DFT results

HSE06 run on Co2Ag3Al3 [P4/mmm], at 2.5 GPa finished: net magnetic moment = 0.3 μB/atom
PBEsol+SOC run on Pu2Pt2In [P4/mbm] (remark: not the ground state) finished: net magnetic moment = 1.8 μB/atom
SevenNet-l3i5 (machine-learned potential) run on KAgO2 [C2/m] finished: volume = 17 Å³/atom
HSE06 run on Tl2LiAlH6 [Fm-3m] finished: mean electron effective mass = 0.27 m_e